Task: estimate the rev-vdW-DF2//r2SCAN+rVV10 result for the reaction O-Al(NMe2)2* + NH3 → O-Al(NH2)(NMe2)* + HNMe2 (co-reactant's ligand exchange; following O-H* + Al(NMe2)3 → O-Al(NMe2)2* + HNMe2; the grafted Al is bonded to one O and one OH of the surface) on SiO₂(101) (α-cristobalite, 4.9 single silanols/nm²) (1.63 nm² cell) (remark: r2SCAN+rVV10 missed its lab check on barriers; a higher saddle may lie on the way; the saddle covers only a later part of the step).
Answer: E_act (adsorbed reactants → TS) -0.01 eV and saddle-point energy relative to the reactant asymptote -0.86 eV